Simulation summary

We ran HSE06 on LaAlBi2 in P6/mmm and found that its calculated E$_{g}$ (with SOC) is 0.00 eV. We ran r2SCAN+rVV10 on PtF6 in Pnma and found that its calculated E$_{g}$ (with SOC) is 0.09 eV. When Li$_{4}$GaAl$_{3}$O$_{8}$ in R$\bar{3}$m, no. 166 is calculated with HSE06, the calculated E$_{g}$ (with SOC) is 7.47 eV. We ran r²SCAN on YPt$_{6}$Sn in P4/mmm, no. 123 and found that its calculated E$_{g}$ (with SOC) is 0.00 eV. When La8SnGe5 in I-4 is calculated with r²SCAN, the calculated E$_{g}$ (with SOC) is 0.00 eV. We ran r²SCAN on Pt$_{3}$Bi$_{2}$S$_{2}$ in I2$_{1}$3, no. 199 and found that its calculated E$_{g}$ (with SOC) is 0.00 eV. We ran HSE06 on Sr5Ca2Sn3N2 in Cmmm and found that its calculated E$_{g}$ (with SOC) is 0.00 eV. We ran r²SCAN on Ba$_{2}$AuZn$_{6}$Al in C2/m, no. 12 and found that its calculated E$_{g}$ (with SOC) is 0.00 eV. We ran r2SCAN+rVV10 on Sr$_{2}$CePaAs$_{4}$ in P2/m, no. 10 and found that its calculated E$_{g}$ (with SOC) is 0.00 eV. We ran r²SCAN on MgHf$_{2}$TiN$_{4}$ in Imma, no. 74 and found that its calculated E$_{g}$ (with SOC) is 0.00 eV. When Sr$_{2}$Au$_{5}$Sn$_{2}$ in C2/m, no. 12 is calculated with r²SCAN, the calculated E$_{g}$ (with SOC) is 0.00 eV. When MgCd$_{3}$(CO$_{3}$)$_{4}$ in R$\bar{3}$, no. 148 is calculated with HSE06, the calculated E$_{g}$ (with SOC) is 5.02 eV.